DFT results

titanium dioxide in P42/nmc, fixed HfO2 cell by PET-MAD-S 1.6+D3(BJ) (machine-learned potential) (remark: without LO-TO splitting) => top zone-centre optical mode 587 cm⁻¹ [measured: unstrained TiO2 (rutile, P42/mnm): highest zone-centre phonon = 826 cm⁻¹ (Raman-active B2g mode)]
PtFe in Pm-3m by EAM (force field) (remark: not the ground state; without LO-TO splitting) => top zone-centre optical mode 229 cm⁻¹
BaCaZr2O6 in Amm2 by MACE-MPA-0 (machine-learned potential) (remark: without LO-TO splitting) => top zone-centre optical mode 757 cm⁻¹
RhCo2 in P-3m1 by DFT (r2SCAN) (remark: without LO-TO splitting) => top zone-centre optical mode 266 cm⁻¹
1T-vanadium ditelluride by vdW-DF-C09 (remark: without LO-TO splitting) => top zone-centre optical mode 263 cm⁻¹
BiSbSe3 in C2/m by PBE+D3(BJ) (remark: without LO-TO splitting) => top zone-centre optical mode 193 cm⁻¹
PbSrGe2O6 in P4/mmm by SevenNet-0 (machine-learned potential) (remark: without LO-TO splitting) => top zone-centre optical mode 603 cm⁻¹
PtNi3SnSi in P3m1 by SevenNet-l3i5 (machine-learned potential) (remark: without LO-TO splitting) => top zone-centre optical mode 374 cm⁻¹